Compound, Functional, Minimum adatom–Ti distance in the ground-state adsorption geometry [Å], zad − z_top(clean) at the lowest-energy site [Å], Magnitude of the Hirshfeld atomic spin population N↑ − N↓ of the adatom at the minimum-energy site [μB]
individual Al adatom on Ti(0001) at +1.5% (tensile) in-plane biaxial strain, GGA-PBEsol, 2.64, 1.96, 0.01